First-principles data

Calculations on a Fm-3m TaC(100)/Pca2_1 HfO2(100) junction with r2SCAN+rVV10 (remark: this method failed a lab check: work of separation) yield a work of separation of 2.01 J/m².
With r2SCAN+rVV10, we obtain for a P4_2/mnm V8N(110)/Pbca PdSe2(001) junction (remark: this method failed a lab check: work of separation) a work of separation of 3.91 J/m².
Calculations on a Fm-3m LiCl(100)/Pm-3m TlCl(100) junction with r2SCAN+rVV10 yield a work of separation of 0.145 J/m², a shortest distance across of 3.39 Å and an interface dipole of 0.137 eV.
With r2SCAN+rVV10, we obtain for a P-3m1 HfSe2(0001)/C2/c Ta2O5(110) junction a work of separation of 0.413 J/m², a shortest distance across of 2.91 Å and an interface dipole of -0.896 eV.
With r2SCAN+rVV10, we obtain for a F-43m ZnS(100)/Amm2 KNbO3(010) junction a work of separation of 1.21 J/m², a shortest distance across of 1.95 Å and an interface dipole of 1.89 eV.
With r2SCAN+rVV10, we obtain for a P2_1 HfZrO4(10-2) [ferroelectric hafnia (210)]/C2/c Ta2O5(100) junction a work of separation of 2.10 J/m², a shortest distance across of 1.99 Å and an interface dipole of -1.72 eV.
With r2SCAN+rVV10, we obtain for a C2/m Al2O3(100)/F-43m InAs(110) junction a work of separation of 0.245 J/m², a shortest distance across of 3.05 Å and an interface dipole of 0.0758 eV.
Calculations on a P6_3/mmc InSe(0001)/I-42d CuInSe2(101) junction with r2SCAN+rVV10 yield a work of separation of 0.187 J/m², a shortest distance across of 3.36 Å and an interface dipole of 0.00456 eV.